Calculated properties

Task: estimate the r²SCAN+rVV10 result for CsLiPuBr6 [P-31c].
Answer: electron DOS mass mde 11 m0, CB effective density of states at 300 K 9.4e+20 per cm³, energy separation to the next conduction band of the same spin 0.00 eV, ΔE from CBM to opposite-spin CBM 1.15 eV, hole eff. mass 3.9 m0 and density-of-states mass md* for holes 3.3 m0

Q: What does r²SCAN+rVV10 give for ordered Mg0.5Hg0.5Se [P3m1]?
A: The electron DOS mass mde is 0.090 m0, the CB effective density of states at 300 K is 6.8e+17 per cm³, the energy separation to the next conduction band is 2.37 eV, the hole eff. mass is 0.90 m0, the density-of-states mass md* for holes is 1.7 m0 and the effective valence band density of states (300 K) is 5.6e+19 per cm³.

Task: estimate the r²SCAN+U result for chromium phosphate [P-1].
Answer: electron DOS mass mde 10 m0, CB effective density of states at 300 K 8.5e+20 per cm³, energy separation to the next conduction band of the same spin 0.00 eV, hole eff. mass 11 m0, density-of-states mass md* for holes 9.3 m0 and effective valence band density of states (300 K) 7.1e+20 per cm³

Task: estimate the r²SCAN+U result for potassium tetrafluoroferrate(III) [Pnma].
Answer: electron DOS mass mde 42 m0, CB effective density of states at 300 K 6.9e+21 per cm³, energy separation to the next conduction band of the same spin 0.00 eV, hole eff. mass 5.4 m0, density-of-states mass md* for holes 7.1 m0 and effective valence band density of states (300 K) 4.8e+20 per cm³